Calculated properties

HSE06 on r2SCAN+rVV10 geometries predicts that polar orthorhombic ZrO₂ (space group 29) with a cation-site Ti fraction of 3.12% (stress-free, one quasi-random Zr31TiO64 cell, uniform polarization reversal with the polar and spacer layers swapping roles) (remark: not checked against measurements; the band's highest image may be no saddle; may be too low, as this method's own top may lie elsewhere; another path to the same state is lower) has an energy barrier for polarization reversal of 31.8 meV per formula unit.

r2SCAN+rVV10 predicts that Sc-substituted wurtzite GaN (50% of all cation sites) with neighboring c-plane cation layers filled one by one (stress-free, Ga24Sc24N48 cell, lowest unconstrained path found for polarization reversal in 48 formula units) (remark: not checked against measurements) has an energy barrier for polarization reversal of 77.1 meV per formula unit.

r2SCAN+rVV10 predicts that polar orthorhombic HfO₂ (space group 29) with cation-site Al at 6.25% and compensating O vacancies on 1.56% of the O sublattice ((001) film at +1% biaxial strain, one quasi-random Hf30Al2O63 cell, uniform polarization reversal through the tetragonal structure) (remark: not checked against measurements; the tetragonal structure is no minimum here, so the path may pass by others) has an energy barrier for polarization reversal of 48.6 meV per formula unit, an end-point energy difference of the switching path (final minus initial) at fixed dopant arrangement of 36.1 meV per formula unit and a half of the polarisation reversal 2P_s along the c-axis of 40.5 μC cm⁻².

HSE06 on r2SCAN+rVV10 geometries predicts that polar orthorhombic ZrO₂ (space group 29) with cation-site Sc at 6.25% and compensating O vacancies on 1.56% of the O sublattice ((111) film at +2% biaxial strain, one quasi-random Zr30Sc2O63 cell, uniform polarization reversal through the tetragonal structure) (remark: not checked against measurements) has an energy barrier for polarization reversal of 25.5 meV per formula unit.

HSE06 on r2SCAN+rVV10 geometries predicts that La/Ta co-substituted Pca2₁ ZrO₂ (La on 3.12% of cation sites, Ta on 3.12% of cation sites) (stress-free, one quasi-random Zr30LaTaO64 cell, uniform polarization reversal with oxygen crossing the cation planes, through Pbcm) (remark: not checked against measurements) has an energy barrier for polarization reversal of 159.4 meV per formula unit.

r2SCAN predicts that polar orthorhombic (Pca21) HfO2 with Ba on 9.38% of the cation sites and compensating vacancies on 4.69% of the O sites (stress-free, one quasi-random Hf29Ba3O61 cell, uniform polarization reversal with oxygen crossing the cation planes, through Pbcm) (remark: not checked against measurements; a more distorted form of the stress-free polar phase is lower; includes an atom's hop to another site) has an energy barrier for polarization reversal of 108.4 meV per formula unit, an end-point energy difference of the switching path (final minus initial) at fixed dopant arrangement of -66.6 meV per formula unit and a half of the polarisation reversal 2P_s along the c-axis of 66.2 μC cm⁻².

HSE06 on r2SCAN+rVV10 geometries predicts that polar orthorhombic HfO₂ (space group 29) with cation-site Mg at 3.12% and compensating O vacancies on 1.56% of the O sublattice ((111) film at +1% biaxial strain, one quasi-random Hf31MgO63 cell, uniform polarization reversal through the tetragonal structure) (remark: not checked against measurements; the tetragonal structure is distorted) has an energy barrier for polarization reversal of 60.7 meV per formula unit.

PBEsol predicts that polar orthorhombic HfO₂ (space group 29) with cation-site Fe at 6.25% and compensating O vacancies on 1.56% of the O sublattice (stress-free, one quasi-random Hf30Fe2O63 cell, uniform polarization reversal with oxygen crossing the cation planes, through Pbcm) (remark: not checked against measurements) has an energy barrier for polarization reversal of 150.6 meV per formula unit, an end-point energy difference of the switching path (final minus initial) at fixed dopant arrangement of 3.3 meV per formula unit and a half of the polarisation reversal 2P_s along the c-axis of 68.4 μC cm⁻².

r2SCAN+rVV10 predicts that HfO₂ in the polar orthorhombic Pca2_1 structure with Al replacing 3.12% and Gd replacing 3.12% of the cations, charge-balanced by vacancies on 1.56% of the O sites (stress-free, one quasi-random Hf30AlGdO63 cell, uniform polarization reversal through the tetragonal structure) (remark: not checked against measurements; the tetragonal structure is distorted) has an energy barrier for polarization reversal of 56.9 meV per formula unit, an end-point energy difference of the switching path (final minus initial) at fixed dopant arrangement of 8.3 meV per formula unit and a half of the polarisation reversal 2P_s along the c-axis of 47.9 μC cm⁻².

LDA predicts that La-substituted wurtzite Al₀.₆₇Sc₀.₃₃N (8.33% cation-site substitution) ((0001) film at +2% biaxial strain, one quasi-random Al28Sc16La4N48 cell, uniform polarization reversal through the layered hexagonal structure) (remark: not checked against measurements) has an energy barrier for polarization reversal of 155.6 meV per formula unit, an end-point energy difference of the switching path (final minus initial) at fixed dopant arrangement of 12.2 meV per formula unit and a half of the polarisation reversal 2P_s along the c-axis of 89.0 μC cm⁻².

r2SCAN predicts that HfO₂ (polar orthorhombic, No. 29) doped with Gd on 3.12% of cation sites and F on 1.56% of anion sites (stress-free, one quasi-random Hf31GdO63F cell, lowest unconstrained path found for polarization reversal in 32 formula units) (remark: not checked against measurements) has an energy barrier for polarization reversal of 62.5 meV per formula unit.

r2SCAN+rVV10 gives wurtzite GaN with Zr on 12.5% of the cation sites and compensating vacancies on 4.17% of the cation sites (stress-free, one quasi-random Ga40Zr6N48 cell, lowest unconstrained path found for polarization reversal in 48 formula units) (remark: not checked against measurements) an energy barrier for polarization reversal of 86.9 meV per formula unit.

r2SCAN+rVV10 predicts that polar orthorhombic Hf₀.₅Zr₀.₅O₂ (space group 29) with cation-site Sm at 6.25% and compensating O vacancies on 1.56% of the O sublattice (stress-free, one quasi-random Hf15Zr15Sm2O63 cell, uniform polarization reversal with oxygen crossing the cation planes, through Pbcm) (remark: not checked against measurements) has an energy barrier for polarization reversal of 139.9 meV per formula unit, an end-point energy difference of the switching path (final minus initial) at fixed dopant arrangement of 4.4 meV per formula unit and a half of the polarisation reversal 2P_s along the c-axis of 65.8 μC cm⁻².

HSE06 on r2SCAN+rVV10 geometries predicts that polar orthorhombic HfO₂ (space group 29) with cation-site Sm at 6.25% and compensating O vacancies on 1.56% of the O sublattice (stress-free, one quasi-random Hf30Sm2O63 cell, lowest unconstrained path found for polarization reversal in 32 formula units) (remark: not checked against measurements) has an energy barrier for polarization reversal of 59.5 meV per formula unit.

r2SCAN predicts that In/Nb co-substituted Pca2₁ ZrO₂ (In on 12.5% of cation sites, Nb on 12.5% of cation sites) (stress-free, one quasi-random Zr24In4Nb4O64 cell, uniform polarization reversal with oxygen crossing the cation planes, through Pbcm) (remark: not checked against measurements) has an energy barrier for polarization reversal of 131.1 meV per formula unit, an end-point energy difference of the switching path (final minus initial) at fixed dopant arrangement of 2.9 meV per formula unit and a half of the polarisation reversal 2P_s along the c-axis of 69.8 μC cm⁻².

r2SCAN gives polar orthorhombic HfO₂ (space group 29) with cation-site Al at 6.25% and compensating O vacancies on 1.56% of the O sublattice (stress-free, one quasi-random Hf30Al2O63 cell, lowest unconstrained path found for polarization reversal in 32 formula units) (remark: not checked against measurements; may be too low; the saddle is unconfirmed) an energy barrier for polarization reversal of 36.9 meV per formula unit.